First-principles data

Within r2SCAN+rVV10, the reaction O-H* + GaMe3 → O-GaMe2* + CH4 (GaMe3 = trimethylgallium) at a full inhibitor layer of aniline (bound by aniline + OH* → C6H6N* + H2O; 4.2 per nm²), less one molecule per cell, on amorphous HfO2 with 6.7 OH/nm² (1.19 nm² cell) (remark: not checked against measurements; one patch of a glass that a learned potential made) is found to have a transition-state energy (relative to the separated reactants) of -0.26 eV, an activation barrier (from the adsorbed state) of 0.44 eV, a shift of the transition-state energy by the inhibitor (inhibited less uninhibited surface, each at its best site) of 0.39 eV, a reaction energy (from the separated reactants to the adsorbed products) of -2.05 eV and a reaction energy (from the separated reactants to the separated products) of -1.89 eV.